First-principles data

amorphous 3:2:1 indium-gallium-zinc oxide, 102 O atoms, quenched sample no. 7, free of defects; r²SCAN (remark: such values missed their lab check; a learned potential made the glass); mean size of the quadrupole coupling C_Q of ¹⁷O (over all): 3.71 MHz; mean size of the quadrupole coupling C_Q of ¹⁷O (over the 51 bonded to 3 metals): 4.81 MHz; mean size of the quadrupole coupling C_Q of ¹⁷O (over the 51 bonded to 4 metals): 2.61 MHz